Computed values

formula & system & method & remark & longest Al-C bond length within the adsorbate [Å] \\
\hline
Al(CH3)3 adsorbed on Ru(0001) precovered with 2.5 acac per nm² & 1.59 nm² cell, acac: acetylacetonate & rev-vdW-DF2 & an adsorbed state may be short-lived & 2.03 \\